Calculated properties

formula, method, remark, permeation TS energy (gas-phase reference) [eV], permeation barrier from the physisorbed state [eV]
"one N2 molecule on free-standing monolayer 1H-MoS2 with two S vacancies, one in each face and as close as they can be", r2SCAN+rVV10, "r2SCAN+rVV10 missed its lab check on the few such cases measured; the gas bonds to the opening on its way, and may stay there; the molecule can also react with the sheet", 0.74, 0.89